| formula | symmetry | functional | mean hole effective mass m<sub>h</sub>* [mₑ] | measured |
|---|---|---|---|---|
| Bi<sub>6</sub>WO<sub>12</sub> (bismuth tungsten oxide) | R-3, No. 148 | r2SCAN+rVV10, without spin-orbit coupling, averaged at 300 K, over all directions | 1.14 | - |
| PrCrO<sub>3</sub> (praseodymium chromium oxide) | Pnma, No. 62 | r2SCAN+rVV10, without spin-orbit coupling, averaged at 300 K, over all directions | 4.64 | - |
| chalcopyrite AlCuSe<sub>2</sub> | I-42d, No. 122 | r2SCAN, averaged at 300 K, over all directions | 0.99 | - |
| Ba<sub>2</sub>Bi<sub>2</sub>O<sub>5</sub> (barium bismuth oxide) | P2<sub>1</sub>/c, No. 14 | r2SCAN, without spin-orbit coupling, averaged at 300 K, over all directions | 1.74 | - |
| 3C-SiC | - | r2SCAN, averaged at 300 K, over all directions | 0.65 | hole mass 0.45 m_e (3C) |